LaPtSb (No. 216) / optB88-vdW / compression modulus: 84 GPa
ScCuIn (No. 216) / DFT-HSE06 / compression modulus: 78 GPa
ScGeS (P4/nmm) / DFT-PBEsol / compression modulus: 95 GPa
BaPtZn2Sn (No. 107) / PET-OMat-S (machine-learned potential) / compression modulus: 57 GPa